Simulation summary

Compound & Symmetry & Case & Theory & 100 × F$_{cubic}$/F$_{harmonic}$ at classical thermal displacements & Percent of heat-carrying phonon scattering due to four-phonon processes & off-diagonal contribution to lattice thermal conductivity in percent \\
\hline
Au4 V1 & I4/m & at 300 K & DFT-r2SCAN & 22 & 13 & 6 \\
CdGaON & Pca21 & at 600 K & DFT-r2SCAN & 25 & 15 & 4 \\
Ga2 I6 Zr1 & R$\bar{3}$ & at 300 K & r²SCAN+rVV10 & 23 & 16 & 18 \\
Br4 Nb1 & C2/m & at 300 K & r²SCAN+rVV10 & 18 & 19 & 6 \\
N10 Si7 Sr1 & Pc & at 300 K & DFT-r2SCAN & 11 & 8 & 16 \\
Ni1 O3 Pd1 & R$\bar{3}$ & at 300 K & r²SCAN+U & 13 & 3 & 1 \\
Br4 Na2 Zn1 & Pnma & at 300 K & r²SCAN+rVV10 & 30 & 20 & 23 \\
Nb2 O6 Pd1 & C2/c & at 600 K & DFT-r2SCAN & 21 & 10 & 22 \\